{"compound": "Mg6In2Sn", "space_group": "P42/mnm", "method": "r2SCAN", "C_abs/V of a small sphere in water (400–700 nm) [μm²/μm³]": 5.9, "C_abs/V of a small sphere in water (700–1350 nm) [μm²/μm³]": 1.7}